Calculated properties

We ran DFT (PBEsol) on CsAlS$_{2}$ (space group C2/c) (uniaxially strained by +0.8% along [010]) and found that its lowest optical phonon at the zone centre (negative if imaginary) is 36.31 cm⁻¹, its mean electronic relative permittivity is 3.608 and its long-wavelength refractive index (mean over directions) is 1.899.